Simulation summary

With r2SCAN, we obtain for an O atom (bonded to 3 In and 1 Zn; 3.95 Å from the defect) at interstitial H (charge +1; as a hydroxyl; nearest metals Zn at 2.6 Å, Ga at 2.8 Å, In at 2.8 Å, In at 2.8 Å and Ga at 2.9 Å) in amorphous In-Ga-Zn-O (In:Ga:Zn = 2:1:3) (remark: not checked against measurements; a learned potential made the glass; includes a lasting rearrangement of the glass; without the cell's charged background, about 0.2 eV higher per unit of positive charge; with the core hole its sign may differ) a ΔEB(O 1s, initial state) with respect to the pristine-film O average of 0.35 eV and an initial-state ΔBE(O 1s) vs. the same atom without the defect of -0.02 eV.
With r2SCAN, we obtain for an O atom (bonded to 3 Zn; 2.80 Å from the defect) at an O vacancy holding one H (charge -1; as H on metal; the missing O was bonded to 1 Ga and 3 Zn; nearest metals Zn at 1.5 Å, Ga at 1.7 Å, Zn at 2.0 Å, Zn at 2.3 Å and Ga at 3.4 Å) in amorphous In-Ga-Zn-O (In:Ga:Zn = 1:3:6) (remark: not checked against measurements; a learned potential made the glass; metals trap two of the electrons, and in HSE06 such forms are almost never as stable as charge +1; without the cell's charged background, about 0.2 eV higher per unit of positive charge; with the core hole its sign may differ) a ΔEB(O 1s, initial state) with respect to the pristine-film O average of -0.67 eV and an initial-state ΔBE(O 1s) vs. the same atom without the defect of -0.07 eV.
With r2SCAN, we obtain for an O atom (bonded to 4 Zn; 3.26 Å from the defect) at interstitial H (charge -1; as H on metal; nearest metals Zn at 1.6 Å, Zn at 1.7 Å, Zn at 2.5 Å, Zn at 3.0 Å and Ga at 3.0 Å) in a-Ga-Zn-O (cation ratio Ga:Zn = 1:5) (remark: not checked against measurements; a learned potential made the glass; usually not the lowest form at this charge; includes a lasting rearrangement of the glass; without the cell's charged background, about 0.2 eV higher per unit of positive charge; with the core hole its sign may differ) a ΔEB(O 1s, initial state) with respect to the pristine-film O average of -0.09 eV and an initial-state ΔBE(O 1s) vs. the same atom without the defect of -0.06 eV.
With r2SCAN, we obtain for an O atom (neighbours In at 2.08 Å (which has 4 O), In at 2.19 Å (5 O), In at 2.22 Å (5 O); 2.12 Å from the defect) at an O vacancy with one H 4.0 Å away (charge -1; as H on metal; the missing O was bonded to 4 In; the metals nearest to the vacant site are In at 1.7 Å, In at 1.9 Å, In at 2.0 Å, Zn at 3.7 Å and Ga at 3.8 Å) in amorphous In-Ga-Zn-O (In:Ga:Zn = 4:1:1) (remark: not checked against measurements; a learned potential made the glass; metals trap two of the electrons, and in HSE06 such forms are almost never as stable as charge +1; without the cell's charged background, about 0.2 eV higher per unit of positive charge; with the core hole its sign may differ) a ΔEB(O 1s, initial state) with respect to the pristine-film O average of -0.43 eV and an initial-state ΔBE(O 1s) vs. the same atom without the defect of -0.52 eV.
With r2SCAN, we obtain for an O atom (bonded to 1 In and 2 Ga; 3.22 Å from the defect) at an O vacancy with one H 2.1 Å away (charge -1; as H on metal; the missing O was bonded to 1 In and 2 Ga; the metals nearest to the vacant site are Ga at 1.6 Å, Ga at 1.6 Å, In at 2.3 Å, Ga at 3.5 Å and Ga at 3.8 Å) in amorphous In-Ga-Zn-O (In:Ga:Zn = 2:3:1) (remark: not checked against measurements; a learned potential made the glass; metals trap two of the electrons, and in HSE06 such forms are almost never as stable as charge +1; without the cell's charged background, about 0.2 eV higher per unit of positive charge; with the core hole its sign may differ) a ΔEB(O 1s, initial state) with respect to the pristine-film O average of 0.23 eV and an initial-state ΔBE(O 1s) vs. the same atom without the defect of -0.14 eV.
Calculations on an O atom (bonded to 1 In and 3 Zn; to 2 In and 2 Zn without the defect; 2.00 Å from the defect) at an O vacancy (charge +2; the missing O was bonded to 5 Zn; nearest metals Zn at 2.0 Å, Zn at 2.1 Å, Zn at 2.1 Å, Zn at 2.5 Å and Zn at 2.5 Å) in amorphous In-Zn oxide (In:Zn = 1:2) with r2SCAN (remark: not checked against measurements; a learned potential made the glass; includes a lasting rearrangement of the glass; without the cell's charged background, about 0.2 eV higher per unit of positive charge; with the core hole its sign may differ) yield a ΔEB(O 1s, initial state) with respect to the pristine-film O average of 0.31 eV and an initial-state ΔBE(O 1s) vs. the same atom without the defect of 0.23 eV.
With r2SCAN, we obtain for an O atom (bonded to 4 Zn; 3.35 Å from the defect) at interstitial H (charge +1; as a hydroxyl; nearest metals Zn at 2.4 Å, Zn at 2.5 Å, In at 2.6 Å, In at 2.9 Å and Zn at 2.9 Å) in a-In-Zn-O (cation ratio In:Zn = 1:3) (remark: not checked against measurements; a learned potential made the glass; includes a lasting rearrangement of the glass; without the cell's charged background, about 0.2 eV higher per unit of positive charge; with the core hole its sign may differ) a ΔEB(O 1s, initial state) with respect to the pristine-film O average of -0.17 eV and an initial-state ΔBE(O 1s) vs. the same atom without the defect of -0.04 eV.
With r2SCAN, we obtain for an O atom (bonded to 3 In and 1 Ga; 2.76 Å from the defect) at an O vacancy (charge 0; the missing O was bonded to 2 In and 2 Ga; nearest metals Ga at 1.5 Å, Ga at 1.7 Å, In at 2.5 Å, In at 2.7 Å and In at 3.6 Å) in amorphous In-Ga oxide (In:Ga = 3:1) (remark: not checked against measurements; a learned potential made the glass; with the core hole its sign may differ) a ΔEB(O 1s, initial state) with respect to the pristine-film O average of 0.48 eV and an initial-state ΔBE(O 1s) vs. the same atom without the defect of -0.07 eV.